Calculated properties

RPBE on rescaled r2SCAN geometries gives a freestanding 0.43-nm-thick (111)-oriented thin film of rhodium aluminide (No. 221) (5-layer slab, Al-terminated on both sides) a density of states at the Fermi level of 0.400 states/(eV atom).
HISS gives near-interface Ga_Al in an a-Al2O3/a-InGaZn4O7 stack (1.0 Å into the amorphous Al2O3 from interface 2, at a site bonded to 5 O, Fermi level at the VBM of amorphous InGaZn4O7, against α-Ga and fcc Al) (remark: one site in one model; a hybrid's energy for a metal is a doubtful reference; not checked against measurements) a ΔEf, charge state 0 of 3.11 eV.
harmonic transition-state theory on optB88-vdW//rev-vdW-DF2 gives Ta(NH)I4* + H* → Ta(NH)I3* + HI* on the N-terminated ε-TaN(10-11) surface (remark: the same calculation in rev-vdW-DF2 missed its lab check on barriers; a pose with a barely broken bond is lower; a much lower path may exist) a log10 of the reverse rate coefficient in s⁻¹ per surface site at 300 °C, for unit coverages of the reacting species of 6.4.
scalar-relativistic MP2 gives the osmium–mercury neutral-atom pair in isolation (collision: head-on, energy: CM frame, electronic state: lowest found) (remark: not checked against measurements; lacks spin-orbit coupling, which matters here) a distance of closest approach at 30 eV of 1.571 angstrom and a distance of closest approach at 100 eV of 1.277 angstrom.
ωB97M-V//ωB97X-D3(BJ) gives the protonolysis reaction In(CH3O)(CH3)2(g) + CH3OH(g) → In(CH3O)2(CH3)(g) + CH4(g) an Eckart κ(T) for the highest transition state at T = 100 °C of 4.3, an Eckart κ(T) for the highest transition state at T = 200 °C of 2.3, an Eckart κ(T) for the highest transition state at T = 300 °C of 1.8 and an Eckart κ(T) for the highest transition state at T = 400 °C of 1.5.
ωB97M-V/SMD//B3LYP-D4 predicts that the first transition state in the aqueous cleavage of the Si-O bond of SiH(GeH3)2-OH (a cluster model of SiGe) by F⁻ (3 further explicit waters, etchant at 1 mol/L, associative path; at this point: Si-F forms) has a Wiberg index of the scissile Si–O bond to the leaving group of 0.73, an IAO charge on the central Si atom of 0.89 e, an IAO charge q(O) of the leaving atom of -0.91 e and a forming-bond Si–F Wiberg index of 0.20.
TASK on r2SCAN geometries predicts that Zn2SnO4 (P4122) with 6.25% Si substitution for Zn (1.5×10²¹ cm⁻³) (neutral dopants periodically arranged on sites of symmetry 2 with 4-fold oxygen coordination, undoped lattice constants from r2SCAN, SOC omitted) (remark: not checked against measurements; another form is close in energy, and other methods may prefer it) has a valence-band shift ΔEv relative to the undoped crystal, aligned at the host cores of -0.086 eV, a valence-band-edge spectral weight after doping of 86 %, a fraction of the valence band edge state on silicon of 0.0 %, a dopant-induced CB edge shift (host-core reference) of -0.297 eV, a conduction-band-edge spectral weight after doping of 96 % and a Si contribution to the conduction band minimum of 1.5 %.
RPBE at r2SCAN's lattice gives a pair made of B at the Si position and antisite C on the Si sublattice (B_Si–C_Si) in zinc blende carborundum (3C polytype, charge state 0, point group Cs) a d_min(C–C) at the defect of 1.583 angstrom and an interatomic distance d_B–C from the defect B, averaged over 3 adjacent C atoms of 1.651 angstrom.
DFT (PBEsol) gives the solute element Al at the (110)-oriented free surface of wolfram (No. 229) (Al embedded in the topmost layer midway between steps, replacing one W, Al–Al spacing 8.2 Å parallel to the steps, which run along [1-11] between 11.6 Å terraces on non-reconstructed vicinal (5 4 -1)) a vertical distance above the unrelaxed terrace plane of 0.14 angstrom and a shortest aluminum-tungsten distance of 2.75 angstrom.
ωB97M-V//ωB97X-D3(BJ) gives the gas-phase dissociation Ta(NMe2)⁺ → Ta + NMe2⁺ (rearranged) (remark: not checked against measurements; a ground state's spin is unsure; an atom's spin-orbit lowering may be too small) a ΔE of dissociation at 0 K of 2.50 eV.
r2SCAN on HSE06 geometries predicts that Ag at the Mg position (Ag_Mg) in magnesia (No. 225) (charge 0, spin 1/2, about D4h symmetry, nucleus: O with 5 Mg at 1.99 to 2.12 Å and 1 Ag at 2.26 Å, 2.26 Å from the atom with the most spin, mean of 4 alike) (remark: in a test radical the isotropic part was over 25% off the all-electron value) has a ¹⁷O A_iso of -13.7 MHz and an anisotropic part b of the ¹⁷O hyperfine interaction (A∥ = a_iso + 2b) of -8.30 MHz.
DFT (r2SCAN) gives an O atom (bonded to 2 In and 1 Ga; 3.77 Å from the defect) at an O vacancy (charge 0; the missing O was bonded to 2 In and 1 Ga; nearest metals In at 1.8 Å, Ga at 1.8 Å, In at 2.5 Å, Ga at 3.6 Å and Ga at 3.6 Å) in amorphous In-Ga oxide (In:Ga = 1:2) (remark: not checked against measurements; a learned potential made the glass; with the core hole its sign may differ) an O 1s XPS binding energy shift (initial-state approximation) referenced to the mean of all O sites in the defect-free film of -0.04 eV and an initial-state chemical shift of the O 1s XPS binding energy from the same atom's defect-free value of 0.20 eV.
RPBE//r2SCAN+rVV10 gives the reaction Ga* + 3 F* + 3 HNMe2(g) → Ga vacancy + Ga(NMe2)3(g) + 3 HF(g) at a top Ga atom (originally bonded to 6 F) on GaF3(01-12) at its sixfold site (2.01 nm² cell) (remark: r2SCAN+rVV10 missed its lab check on which materials etch) an overall reaction energy per atom removed of 3.95 eV.
HSE06-D3(BJ)//r2SCAN+rVV10 with a ωB97M-V cluster correction gives the etch step (*Ge)(*GeH)2Ge• + COF2(g) → (*Ge)(*GeH)2GeF + COF(g) (the dangling bond taking F from COF2) on Ge(110) with a monolayer of H (one on each outermost Ge atom) (in-plane cell area of 1.36 nm²) (remark: not checked against measurements) an energy of adsorption before reaction (negative = favourable) of -0.16 eV, a ΣE(isolated products) − ΣE(isolated reactants) of 0.47 eV, an E(adsorbed products) − E(separated reactants) of 0.28 eV and a desorption energy of the gas-phase product of 0.20 eV.
transition-state theory on ωB97M-V//r2SCAN+rVV10 gives the reaction O-H* + CrO2Cl2 → O-CrO2Cl* + HCl (first ligand exchange) on hydroxylated α-cristobalite SiO2(101) with 4.9 single silanols per nm² (surface supercell of 1.63 nm²) (remark: r2SCAN+rVV10 missed its lab check on barriers) a lg(k/s⁻¹), adsorbed state → TS, at 300 °C of 5.2 and a lg(k/s⁻¹), adsorbed state → TS, at 400 °C of 6.1.
hybrid DFT (HSE06) predicts that an O dangling bond (backed by one Si) near the interface of SiO2 on Si(110) (5.7 Å into the amorphous SiO2 from interface 1, total charge 0, reaction: O-H + H′2 → O-H′ + HH′) (remark: one path at one site in one model; this method missed its lab check) has an initial-state energy relative to the isolated neutral passivated site and gas-phase H2 of 0.09 eV, a saddle-point energy measured from the neutral passivated site and a gas-phase H2 molecule at infinite separation of 2.88 eV and a relative energy of the final state (zero = neutral passivated site alone + H2 gas) of 0.09 eV.
transition-state theory with Eckart tunneling on CCSD(T)//ωB97X-D3(BJ) gives PtCl2(CO)2 + GeH3 → PtCl(CO)2 + GeH3Cl (abstraction, gas phase) (remark: not checked against measurements; overstated, as the saddle lies below the reactants; strong spin-orbit coupling is left out; its basis overbinds saddles with such heavy atoms, so the barrier is probably too low) a log₁₀[k∞(100 °C)/(cm³ molec⁻¹ s⁻¹)] of -10.6, a log₁₀[k∞(200 °C)/(cm³ molec⁻¹ s⁻¹)] of -11.2, a log₁₀[k∞(300 °C)/(cm³ molec⁻¹ s⁻¹)] of -11.6 and a log₁₀[k∞(400 °C)/(cm³ molec⁻¹ s⁻¹)] of -11.8.
rev-vdW-DF2 predicts that solid La(C9H15O2)3(bipy) (C9H15O2 has SMILES CC(C)C(=O)C=C([O-])C(C)C) (molecular crystal, SG P-1, 4 f.u./primitive cell, hypothetical packing modeled on the Er analog) (remark: this method missed its lab check on differences between like compounds; this functional's sublimation energies depend on the pseudopotentials) has a magnitude of the static lattice energy (vibrations neglected) of 197.9 kJ/mol, an estimated sublimation enthalpy ΔH_sub at 298 K (static ΔE_sub − 2RT) of 193.0 kJ/mol, a negative of the intermolecular lattice energy of 216.5 kJ/mol and a negative of the monomer deformation energy in the crystal (−E_def) of -18.6 kJ/mol.
RPBE gives Cl replacing Co at the coincident-site interface formed by Si-terminated CoSi2(111) and Ru(0001) (one impurity atom per 0.86 nm², near-coincidence match of 7:13 surface cells, in-plane rotation 5.2°, misfit accommodated by straining the ruthenium 2% and 2%) (remark: not checked against measurements; an idealized interface, with no sites tried inside the Ru) an E_seg at the most stable segregation site, relative to a substitutional site in bulk CoSi2 (negative if bound) of -0.86 eV.
r2SCAN on HSE06 geometries predicts that Zr at the Ga position (Zr_Ga) in 3C-gallium(III) phosphide (charge -1, spin 1, about Td symmetry, nucleus: Ga with 4 P at 2.33 to 2.37 Å, 3.91 Å from the atom with the most spin, mean of 12 alike) has a net spin within the atom's Voronoi cell of 0.024 electrons.
PBEsol on rescaled r2SCAN geometries gives the O-O pair (interstitial O) in Mo (Im-3m) (108-site supercell, 2.53 Å apart, sharing 1 host neighbour, each O beside 5 Mo) (remark: not checked against measurements; the interaction reaches far, so further shells and periodic images may matter) a pair binding energy (positive when binding is favorable) of 0.589 eV.
PBEsol on HSE06 geometries gives a pair made of Ga at the Al position and Mg at the Al position (Ga_Al–Mg_Al) in θ-aluminium oxide (No. 12) (charge +1, spin 1, on the Al site with 4 O at a mean 1.77 Å and the Al site with 6 O at a mean 1.93 Å, about C1 symmetry, nucleus: Al with 4 O at 1.73 to 1.83 Å, 1.83 Å from the atom with the most spin) (remark: the isotropic part lacks core polarization) an isotropic ²⁷Al HFCC of -7.66 MHz and a b(²⁷Al) = (A∥ − A_iso)/2 of 0.29 MHz.
DFT (PBEsol) gives Mo at the coincidence interface of Cu(111) with Si-terminated 3C-SiC(111) (one solute atom per 0.72 nm², matched at 13:9 surface cells, rotated by 13.9°, SiC strained by -1.4% and -1.4%) (remark: not checked against measurements; an idealized interface, with no sites tried inside the SiC) an impurity segregation energy from substitutional solution in bulk copper, energetically most favourable site (negative if bound) of -1.26 eV.
r2SCAN-D4/SMD//B3LYP-D4 gives the Si-Si bond-breaking attack of NH2O⁻(aq) on the SiH2(OH)-SiH3 cluster model of silicon (extra explicit waters: 3, etchant: 1 M, mechanism: associative) (remark: this method missed its lab check) a complexation free energy at 25 °C (reactant complex minus separated reactants) of -20.6 kJ/mol, a G_rel of the 1st TS (forming Si–O bond, 25 °C, zero at separated reactants) of 7.8 kJ/mol, a Gibbs energy change from the separated reactants to the first intermediate (adduct) at 25 °C of -10.2 kJ/mol, a free energy of the second transition state (Si–Si bond breaking) with respect to the isolated reactants at 25 °C of 20.3 kJ/mol, a free energy of intermediate 2, with the bond cleaved and a new group on the centre, relative to the isolated reactants at 25 °C of -8.2 kJ/mol and a Gibbs free energy of TS3 (H transfer) relative to the separated reactants at 25 °C of -8.1 kJ/mol.
r2SCAN with HSE06 band edges + a polaron self-interaction correction predicts that Ca at the Ta position (Ca_Ta) in ferroelectric lithium metatantalate (remark: the host's gap is unsure; the carriers probably lie mostly on the host's atoms) has a (+/2-) defect level above the top of the valence band of 1.41 eV, a (+/2-) defect level below the bottom of the conduction band of 4.03 eV, a (2-/3-) defect level above the top of the valence band of 1.64 eV and a (2-/3-) defect level below the bottom of the conduction band of 3.80 eV.
ωB97X-D3(BJ) predicts that the gas-phase oxidative addition CuCp + HI → CuHCpI (remark: a species has a lower, rearranged form; a species is a high-lying triplet, not what would really form) has a distance in the product between the formerly bonded I and H atoms of 3.29 angstrom, an I-H Mayer BO (cleaved bond, product) of 0.04, a r(Cu–I) for the bond formed in the product of 2.42 angstrom, a Mayer bond order (MBO) of the newly formed Cu–I bond in the product of 0.97, a r(Cu–H) for the bond formed in the product of 1.55 angstrom and a Mayer bond order (MBO) of the newly formed Cu–H bond in the product of 0.75.
DFT (PBEsol) gives ZnO with 8.33% cation-site Cd doping in the layered-hexagonal (h-BN-type) phase, layers held planar (in-plane lattice fixed to that of wurtzite (0001) at -3% biaxial strain, one Zn44Cd4O48 special quasirandom structure) (remark: the same calculation in HSE06 missed its lab check) a computed E_gap (counting any defect levels) of 0.58 eV.
RPBE//r2SCAN+rVV10 gives the etch step (*Si)2(*SiH)SiH + HCl(g) → (*Si)(*SiH)SiHCl + *SiH (HCl breaking the Si-Si back bond; doped with P; P in place of a subsurface Si, two bonds from the site) on Si(100)-(2×1):H with one H per dimer atom (in-plane cell area of 1.18 nm²) (remark: not checked against measurements; a state is metallic, and so sensitive to the k-mesh) an energy of adsorption before reaction (negative = favourable) of 0.15 eV and a relative energy of the product at the best site found (separated reactants as zero) of 0.25 eV.
r2SCAN+rVV10 with HSE06 band edges + a hydrogenic model with r2SCAN's band mass predicts that interstitial Mg (Mg_i) in sphalerite-type cadmium(II) telluride (optimal growth conditions for doping, Mg at -1.02 eV on a chemical-potential scale where the pure element is 0) (remark: a lower state may be missing; not checked against measurements) has a formation energy in the +1 charge state with the Fermi level at the valence band maximum of 0.68 eV and a formation energy in the 0 charge state with the Fermi level at the valence band maximum of 2.24 eV.
r2SCAN ΔSCF predicts that the nearest metal to an H on metal at an O vacancy holding two H (charge 0) in amorphous multicomponent oxide with In, Ga and Zn cations in a mole ratio of 1:2:1 (remark: not checked against measurements; a learned potential made the glass; some sites include a lasting rearrangement of the glass) has a Ga 2p ⟨ΔEb⟩ over 9 Ga sites (zero at the mean Ga binding energy of the film without defects) of -0.07 eV, a minimum Ga 2p core-level shift (CLS) across 9 Ga sites, referenced to the mean Ga binding energy in the defect-free film of -0.39 eV, a highest gallium 2p binding-energy shift among the 9 sites occupied by gallium, with that element's mean in the defect-free film taken as zero of 0.25 eV, a site-to-site variation (1σ) in the Ga 2p core-level shift across the 9 sites where the atom in question is Ga of 0.22 eV, a ΔBE(Ga 2p) vs. the defect-free film's Ga mean, avg. of the 5 sites bonded to 3 O + 1 H of -0.02 eV and a ΔBE(Ga 2p) vs. the defect-free film's Ga mean, avg. of the 4 sites bonded to 4 O + 1 H of -0.14 eV.
DFT (r2SCAN) gives Be on In's site next to O on P's site in zinc-blende InP (F-43m) (charge +2, Cs symmetry, local vibrational mode: the 7th highest of 8 found about its light atoms, in a phonon gap) (remark: its lab check passed, but had no case like this) a harmonic wavenumber ν̃ of 254 cm-1 and a harmonic LVM frequency with the defect's ¹⁶O replaced by ¹⁸O of 253 cm-1.
r2SCAN ΔSCF predicts that a Hf atom (bonded to 6 O at 2.01 to 2.74 Å and 1 W at 3.22 Å; 2.0 Å from the defect's centre; 2.6 Å into the monoclinic HfO2(010) from the electrode's outer plane) at an O vacancy (1.9 Å into the monoclinic HfO2(010) from the electrode's outer plane) in a stack of monoclinic HfO2(010) film with W(110) top and bottom electrodes and 5.6 × 10¹⁴ cm⁻² of extra oxygen (remark: atoms' shifts narrowly missed their lab check; one small model of the interface; a final state screened by an electron from the metal, up to 1 eV under the poorly screened one; the frozen core made Hf's shifts 21% too large in test molecules) has a Hf 4f core-level shift relative to the same atom in the defect-free structure of -0.05 eV.